r2SCAN predicts that rhombohedral rubidium lithium bismuth chloride (RbLi₂BiCl₆) (R-3) has a formation energy of -1.76 eV per atom.